DFT results

According to r2SCAN+rVV10, ErZrSbO5 (#15) has a formation enthalpy of -3.15 eV/atom.

At the r2SCAN+rVV10 level, MnFeSnSe3 (#2) shows a formation enthalpy of -0.52 eV/atom.

According to DFT-r2SCAN, MnGe2 (#47) has a formation enthalpy of 0.01 eV/atom.

According to DFT-r2SCAN, CuBS2 (#160) has a formation enthalpy of 0.24 eV/atom.

According to DFT-r2SCAN, Li3Mn8Al5 (Pm-3m) has a formation enthalpy of -0.13 eV/atom.

According to r2SCAN+rVV10, B2SeS2 (#82) has a formation enthalpy of -0.40 eV/atom.

At the DFT-r2SCAN level, Zr2GeO6 (C2/c) shows a formation enthalpy of -3.09 eV/atom.

According to r2SCAN+U, NiFeGaO4 (#74) has a formation enthalpy of -1.76 eV/atom.

According to r2SCAN+rVV10, MnSe2 (Pnnm) has a formation enthalpy of -0.60 eV/atom. In experiments on MnSe2 (Pa-3), the formation enthalpy is -180.5 kJ/mol (single crystal, 298.15 K, recalculated from 630-760 K with estimated heat capacity, emf).

At the r2SCAN+U level, TiIrF5 (#2) shows a formation enthalpy of -2.78 eV/atom.

At the DFT-r2SCAN level, Ni2NbSi (#8) shows a formation enthalpy of -0.55 eV/atom.

At the r2SCANh level, Ge2ON2 (C2/m) shows a formation enthalpy of -0.55 eV/atom.

According to r2SCAN+rVV10, Al2VTe4 (P-3m1) has a formation enthalpy of -0.56 eV/atom.

At the DFT-r2SCAN level, Hf2GeN4 (Fd-3m) shows a formation enthalpy of -1.18 eV/atom.

At the r2SCAN+U level, Ca2CrTiO6 (#14) shows a formation enthalpy of -3.04 eV/atom.

At the r2SCAN+U level, CoGaGeO5 (P4/nmm) shows a formation enthalpy of -1.49 eV/atom.

According to DFT-r2SCAN, LaMg3N3 (#187) has a formation enthalpy of -0.84 eV/atom.

At the DFT-r2SCAN level, ScAlTiO5 (#129) shows a formation enthalpy of -3.23 eV/atom.

According to DFT-r2SCAN, HfAl3Si (#129) has a formation enthalpy of -0.22 eV/atom.

At the DFT-r2SCAN level, LiMg7Fe6Te14 (#147) shows a formation enthalpy of -0.49 eV/atom.

According to DFT-r2SCAN, ScTi3N5 (#2) has a formation enthalpy of -1.74 eV/atom.

According to r2SCAN+rVV10, MgRu2Se5 (Cmc21) has a formation enthalpy of -0.72 eV/atom.

According to DFT-r2SCAN, Sr3Mo2Al3 (#59) has a formation enthalpy of -0.16 eV/atom.

According to r2SCAN+rVV10, NbCo3P2 (#6) has a formation enthalpy of -0.69 eV/atom.